Calculated properties

- Ga$_3$As$_2$Sb in I$\bar{4}$m2: GGA-PBEsol a 4.132 Å, lattice parameter c 17.44 Å, calculated density 5.363 g cm⁻³, mean nearest-neighbour distance 2.508 Å, shortest nearest-neighbor distance 2.488 Å
- VRuN in I-4m2, O substituting for N (next to 2 Ru and 4 V), 1 in 10: r²SCAN a 4.025 Å, lattice parameter c 8.051 Å, ⟨d$_{NN}$⟩ (dopant site, 6-fold coordination) 2.135 Å, ΔV/V (per-atom volumes) 0.305 %